hexagonal Nb-Mn compound NbMn2 (P6_3/mmc), spin polarisation off by PBEsol (remark: doubtful: it includes the strain energy of another functional's geometry) → ΔE vs. FM start -1.13 meV per Mn atom
Mn2SSe (R-3m), spins alternating (10-10) planes by RPBE (remark: doubtful: it includes the strain energy of another functional's geometry) → ΔE vs. FM start -47.00 meV per Mn atom
trigonal zirconium manganese silicide Zr3Mn8Si (P3m1), spin polarisation off by PBE (remark: doubtful: it includes the strain energy of another functional's geometry) → ΔE vs. FM start 3.16 meV per Mn atom
CaMn2Pb2 (I4/mmm), spins alternating (110) planes by LDA (remark: doubtful: it includes the strain energy of another functional's geometry) → ΔE vs. FM start -36.98 meV per Mn atom
trigonal calcium manganese phosphide CaMn2P2 (P-3m1), ↑↓↑↓ spin stacking of (11-20) planes by PBE (remark: doubtful: it includes the strain energy of another functional's geometry) → ΔE vs. FM start 52.56 meV per Mn atom
cubic manganese selenide (MnSe) (F-43m), spin polarisation off by r²SCAN → ΔE vs. FM start 2281 meV per Mn atom
cubic manganese diselenide (MnSe2) (Pa-3), ↑↓↑↓ spin stacking of (111) planes by LDA (remark: doubtful: it includes the strain energy of another functional's geometry) → ΔE vs. FM start 39.17 meV per Mn atom
orthorhombic Mn2YGeC (Cmcm), spin polarisation off by optB86b-vdW (remark: doubtful: it includes the strain energy of another functional's geometry) → ΔE vs. FM start 80.76 meV per Mn atom
rhombohedral MnCdSeTe (R3m), spin polarisation off by r²SCAN → ΔE vs. FM start 3200 meV per Mn atom
Mn6AlGaC2 (Fm-3m), no spin by LDA (remark: doubtful: it includes the strain energy of another functional's geometry) → ΔE vs. FM start 140.6 meV per Mn atom
tetragonal manganese thiogallate (MnGa2S4) (I-4), spin polarisation off by AM05 (remark: doubtful: it includes the strain energy of another functional's geometry) → ΔE vs. FM start 1651 meV per Mn atom
MnO2 (Pa-3), no spin by PBE+U (remark: doubtful: it includes the strain energy of another functional's geometry) → ΔE vs. FM start 2824 meV per Mn atom
hexagonal Mg-Mn-Sn compound MgMn6Sn6 (P6/mmm), spin polarisation off by r²SCAN → ΔE vs. FM start 1125 meV per Mn atom
cubic manganese telluride (MnTe) (Fm-3m), ↑↓↑↓ spin stacking of (111) planes by PW91 (remark: doubtful: it includes the strain energy of another functional's geometry) → ΔE vs. FM start -106.3 meV per Mn atom
trigonal Mn2PCl (P3m1), ↑↓↑↓ spin stacking of (0001) planes by revPBE (remark: doubtful: it includes the strain energy of another functional's geometry) → ΔE vs. FM start 130.4 meV per Mn atom
orthorhombic Mn2SeSO8 (Amm2), spin polarisation off by PBE → ΔE vs. FM start 1220 meV per Mn atom
MnCdTe2 (R3m), no spin by PBEsol → ΔE vs. FM start 1524 meV per Mn atom
hexagonal Mn-Ga-Sn compound Mn6GaSn (P-6m2), ↑↓↑↓ spin stacking of (0001) planes by AM05 (remark: doubtful: it includes the strain energy of another functional's geometry) → ΔE vs. FM start -62.78 meV per Mn atom
cubic lithium manganese telluride LiMn2Te4 (Fd-3m), ↑↓↑↓ spin stacking of (001) planes by LDA (remark: doubtful: it includes the strain energy of another functional's geometry) → ΔE vs. FM start -60.77 meV per Mn atom
antiperovskite Mn3ZnC (Pm-3m), no spin by TPSS (remark: doubtful: it includes the strain energy of another functional's geometry) → ΔE vs. FM start 286.1 meV per Mn atom
ScMn6Sn6 (P6/mmm), spins alternating (0001) planes by PBE (remark: doubtful: it includes the strain energy of another functional's geometry) → ΔE vs. FM start 48.78 meV per Mn atom
RbMnBr3 (P63/mmc), no spin by LDA+U (remark: doubtful: it includes the strain energy of another functional's geometry) → ΔE vs. FM start 3166 meV per Mn atom
tetragonal Mn-Ag-Al compound Mn2AgAl (P4/mmm), ↑↓↑↓ spin stacking of (001) planes by r²SCAN (remark: doubtful: it includes the strain energy of another functional's geometry) → ΔE vs. FM start -29.89 meV per Mn atom
trigonal indium scandium manganese oxide InScMn2O6 (P-3m1), ↑↓↑↓ spin stacking of (0001) planes by r²SCAN (remark: doubtful: it includes the strain energy of another functional's geometry) → ΔE vs. FM start 2.09 meV per Mn atom